Simulation summary

Rh [Fm-3m], atomic chlorine adsorbed on the (111) surface, (332) vicinal, no reconstruction, B step close-packed with triangular microfacet, terrace 12.3 Å, θ = 1 Cl per 8.0 Å of step, step-bound Cl, Rh coordination 1 (step edge), 1 (terrace); PBEsol (remark: not checked against measurements; on a coarse k-mesh; may be a saddle); energy relative to the most stable step site 0.30 eV
TiN [Fm-3m], adsorbed atomic O on the (100) surface, unreconstructed, with the step along [010], on the vicinal (501) surface with terraces 10.5 Å wide, one O per 8.4 Å of step, with O at the step, bonded to 1 N of the terrace, 1 Ti of the step's foot and 1 Ti of the terrace; PBEsol (remark: not checked against measurements; on a coarse k-mesh; may be a saddle); energy relative to the most stable step site 3.24 eV
Co [Fm-3m], atomic hydrogen adsorbed on the (111) surface, unreconstructed stepped (332), B-step geometry (close-packed, triangular microfacet), terraces of 11.3 Å, H adsorbed at the step at one per 7.3 Å, bonded Co: 2 at the step foot, 1 on the terrace, 1 at the step edge; PBEsol (remark: not checked against measurements; on a coarse k-mesh; may be a saddle); energy relative to the most stable step site 0.24 eV
intermetallic RuAl [Pm-3m], atomic hydrogen adsorbed on the (110) surface, unreconstructed vicinal (5 4 -1) surface, steps along [1-11], terrace width 10.9 Å, one H per 10.3 Å of step length, H at a step site, bound to 1 step-edge and 1 terrace Ru atoms; PBEsol (remark: not checked against measurements; on a coarse k-mesh; may be a saddle); energy relative to the most stable step site 0.12 eV